DFT results

formula  space group  system  measured  functional  remark  result
TiCrSe<sub>2</sub> (titanium chromium selenide)  No. 164  -  -  GGA-PBEsol  -  theoretical electronic band gap 0.0 eV
hcp metallic lithium(0001)  -  12.7 Å thick  -  rSCAN  -  electronic DOS in a window of about ±0.2 eV centered on the Fermi energy 0.488 states/eV per atom
B1 yttrium monoselenide(001)  -  11.4 Å thick  -  GGA-PBE  doubtful: it includes the strain energy of another functional's geometry  specific surface energy 0.3 J/m²
Ru-Ni-Cu compound RuNiCu  No. 107  (110) surface plane, 3.7 Å thick  -  r²SCAN  -  electronic DOS in a window of about ±0.2 eV centered on the Fermi energy 1.407 states/eV per atom
SiSSe  No. 156  free-standing 2D crystal, 2L  -  optB86b-vdW  doubtful  electron affinity (EA) 5.1 eV
Zr<sub>2</sub>CN  No. 12  -  -  GGA-PBE  doubtful: it includes the strain energy of another functional's geometry  formation energy per atom -1.2 eV per atom
TiS<sub>2</sub> (titanium disulphide)  No. 164  free-standing 2D crystal, 5L  -  LDA  -  cleavage energy E<sub>cl</sub> 0.4 J/m²
Ga<sub>3</sub>AlN<sub>4</sub> (gallium aluminum nitride)  No. 8  (010) surface plane, 6.4 Å thick  -  r²SCAN  -  electron affinity (EA) 3.7 eV
Nb-Mo-Al compound NbMoAl<sub>10</sub>  No. 148  Ga substituting for Al (next to 9 Al and 3 Mo), on 1 of 40 sublattice sites  -  GGA-PBE  -  electronic DOS in a window of about ±0.4 eV centered on the Fermi energy 0.233 states/eV per atom
Ga<sub>2</sub>In<sub>6</sub>P<sub>6</sub>AsSb  No. 8  -  -  GGA-PBE  -  density 4.751 g/cm^3; average nearest-neighbour interatomic distance 2.517 angstrom; unit-cell edge length a 27.59 angstrom; unit-cell parameter b 4.217 angstrom; length of lattice vector c 7.303 angstrom; interaxial angle β in the conventional cell 95.25 °
6H-zinc(II) sulfide(10-10)  -  10.9 Å thick  ZnS (cubic, F-43m): electron affinity 3.9 eV (298 K)  HSE06@PBE  -  electron affinity (EA) 3.8 eV
Mn-Zn-Al compound Mn<sub>2</sub>ZnAl  No. 123  -  -  PET-OMat-S (machine-learned potential)  -  V/N 13 Å3/atom
CaZnO<sub>2</sub> (calcium zinc oxide)  No. 156  -  -  GGA-PBEsol  -  unit-cell edge length a 3.225 angstrom; length of lattice vector c 15.33 angstrom
Co-Pd-Ni compound Co<sub>2</sub>PdNi  No. 166  -  -  GGA-PBEsol  -  electronic DOS in a window of about ±0.2 eV centered on the Fermi energy 1.192 states/eV per atom; spin polarization near E<sub>F</sub> -63.93 %; maximum site-projected spin moment 1.748 Bohr magnetons
CuPt-ordered AlGaAs<sub>2</sub>(11-20)  No. 160  4.1 Å thick  -  HSE06  -  theoretical electronic band gap 2.5 eV
epsilon-tantalum(III) nitride(10-10)  No. 189  16.5 Å thick  -  GGA-PBEsol  -  average nearest-neighbour interatomic distance 2.073 angstrom; slab thickness d between the centres of the outermost atoms 14.59 angstrom; closest atom–atom distance 2.033 angstrom
W<sub>2</sub>MoSi<sub>6</sub> (tungsten molybdenum silicide)  No. 69  -  -  rev-vdW-DF2  doubtful  electronic DOS in a window of about ±0.2 eV centered on the Fermi energy 0.080 states/eV per atom
Pd<sub>2</sub>GeSi  No. 26  -  -  GGA-PBE  -  formation energy per atom -0.5 eV per atom
CdCl<sub>2</sub> (cadmium dichloride)  No. 166  free-standing 2D crystal, 2L  -  r²SCAN+D3(BJ)  -  average nearest-neighbour interatomic distance 2.643 angstrom; thickness between the outermost atoms 8.779 angstrom; average layer-to-layer distance 5.882 angstrom
AlInNSb  No. 156  -  -  PET-OMAD-S (machine-learned potential)  -  elastic stiffness c44 14.53 GPa
IrPdGe (iridium palladium germanide)  No. 129  neutral antisite Pd on the Ir sublattice, calculated in a cell of 24 atoms  -  r²SCAN  -  electronic DOS in a window of about ±0.4 eV centered on the Fermi energy 0.550 states/eV per atom
shandite Sn<sub>2</sub>Co<sub>3</sub>S<sub>2</sub>  -  neutral antisite S on the Co sublattice, calculated in a cell of 28 atoms  -  revPBE  -  electronic DOS in a window of about ±0.4 eV centered on the Fermi energy 0.513 states/eV per atom; spin polarization near E<sub>F</sub> 15.72 %; net spin magnetic moment per cell 4.595 Bohr magnetons; maximum site-projected spin moment 0.508 Bohr magnetons
Al<sub>5</sub>InN<sub>6</sub> (aluminum indium nitride)  No. 157  (10-10) surface plane, 9.6 Å thick  -  GGA-PBE  -  specific surface energy 2.1 J/m²
pyrite-type rhodium ditelluride(001)  -  12.9 Å thick  -  r²SCAN  -  average nearest-neighbour interatomic distance 2.635 angstrom; slab thickness d between the centres of the outermost atoms 11.48 angstrom; closest atom–atom distance 2.584 angstrom
AlGa<sub>2</sub>InAs<sub>2</sub>N<sub>2</sub>  No. 8  -  -  GGA-PBEsol  -  formation energy per atom -0.2 eV per atom
Cu2Ni3Sn2  C2/m  (001) surface, 9.7 Å film  -  GGA-PBE  -  average nearest-neighbour interatomic distance 2.449 angstrom; slab thickness d between the centres of the outermost atoms 8.088 angstrom; closest atom–atom distance 2.383 angstrom
Lu<sub>2</sub>GaAlO<sub>6</sub> (lutetium gallium aluminum oxide)  No. 146  -  -  r²SCAN  -  theoretical electronic band gap 5.2 eV
K2TaNbO6  Fm-3m  Na substituting for K, 1 in 8  -  r²SCAN  doubtful: the cell's symmetry or starting geometry may have kept it from a lower structure  mean dopant–neighbour distance over the 12 closest atoms 2.800 angstrom
Si<sub>3</sub>Ge<sub>2</sub>Sn(010)  No. 44  H-terminated 8.1 Å slab  -  HSE06@PBE  -  electron affinity (EA) 3.2 eV
wurtzite zinc monoxide(10-10)  No. 186  5.6 Å thick  -  MACE-MPA-0 (machine-learned potential)  -  specific surface energy 0.8 J/m²
TiSi3C4  P3m1  (11-20) surface, 6.3 Å film  -  GGA-PBEsol  -  ionization potential (IP) 5.0 eV
InAlN<sub>2</sub> (indium aluminum nitride)  No. 33  (100) surface plane, 11.5 Å thick  Al0.5In0.5N (alloy, wurtzite, P63mc): optical gap 2.56 eV (film, sputtered on sapphire, degenerate n-type 10^20-10^21 cm-3, Burstein-Moss shifted)  PBE+D3(BJ)  -  theoretical electronic band gap 1.0 eV